1. PbTaNbV2O11 [R3m]: SevenNet-l3i5 (machine-learned potential) ω$_{max}$(Γ) of the simulation cell 991.5 1/cm
2. tetragonal WMo$_{6}$ [I4/mmm, tetragonal]: PBEsol frequency of the lowest Γ-point optical mode (negative values denote imaginary frequencies) 87.86 1/cm